CuBeSi$_{3}$As$_{5}$ (P1, No. 1), ($\bar{1}$ 1 1) surface plane by r²SCAN (remark: may be polar) → surface energy γ 0.95 J/m2
Mo$_{3}$C$_{2}$ (molybdenum carbide) (C2/m, No. 12), (1 3 0) surface plane by LDA → surface energy γ 2.79 J/m2
HgGa2 (P-3m1), (0001) surface by r²SCAN+rVV10 (remark: perhaps lowered by a distortion) → surface energy γ 0.59 J/m2
thallium dilead pentabromide (I4/mcm, No. 140), (2 1 3) surface plane by r²SCAN+rVV10 → surface energy γ 0.30 J/m2